crystal  space group  system  method  energy relative to the unstrained cell [meV/atom]  shear stress [GPa]
orthorhombic KNbO3  No. 38  strained +0.75% in shear between [100] and [010]  rSCAN  0.095  0.717